DFT results

## K4PdP2S8 (P-1, no. 2)
r²SCAN+rVV10 results
C24: -1.4 GPa
C25: 1.4 GPa
C26: -1.4 GPa
C34: -6.0 GPa
C35: 4.4 GPa
C36: 1.4 GPa

## NiRh6Ir2 (P-1)
r2SCAN results
C45: 0.3 GPa
C46: -11.9 GPa
C56: -1.2 GPa